First-principles data

Q: What does DFT (r2SCAN) give for Zn substituting for Sc at the Σ5 (210)[001] symmetric tilt grain boundary in L12 Al3Sc (substituting on the most compressed Sc site, one solute atom per 1.12 nm²) (remark: not checked against measurements; the solute relaxes over 1 Å off that site)?
A: The ΔE_seg from a substitutional site in bulk Al3Sc (negative = attractive) is -0.98 eV.